Calculated properties

- orthorhombic Mo₂Rh₅Ir [#38]: DFT-r2SCAN reflectance at 450 nm 72 %, reflectance at 550 nm 67 %, reflectance at 633 nm 67 %, reflectance at 650 nm 66 %
- monoclinic Ta₂PtS₆ [#12]: r²SCAN+rVV10 reflectance at 450 nm 32 %, reflectance at 550 nm 32 %, reflectance at 633 nm 29 %, reflectance at 650 nm 29 %
- orthorhombic Y₃CSe₂ [#71]: DFT-r2SCAN reflectance at 450 nm 28 %, reflectance at 550 nm 28 %, reflectance at 633 nm 25 %, reflectance at 650 nm 24 %
- hexagonal TmCuGe [#194]: DFT-r2SCAN reflectance at 450 nm 40 %, reflectance at 550 nm 56 %, reflectance at 633 nm 62 %, reflectance at 650 nm 61 %
- orthorhombic LaAgAs₂ [#42]: DFT-r2SCAN reflectance at 450 nm 47 %, reflectance at 550 nm 44 %, reflectance at 633 nm 42 %, reflectance at 650 nm 42 %
- rhombohedral Ni₂Sb₃ [#167]: DFT-r2SCAN reflectance at 450 nm 59 %, reflectance at 550 nm 61 %, reflectance at 633 nm 61 %, reflectance at 650 nm 62 %
- tetragonal TaIr₃Ga₂ [#123]: DFT-r2SCAN reflectance at 450 nm 45 %, reflectance at 550 nm 55 %, reflectance at 633 nm 51 %, reflectance at 650 nm 50 %
- orthorhombic ordered Sr₁.₅Ca₁.₅Pd₂ [#38]: DFT-r2SCAN reflectance at 450 nm 46 %, reflectance at 550 nm 50 %, reflectance at 633 nm 57 %, reflectance at 650 nm 58 %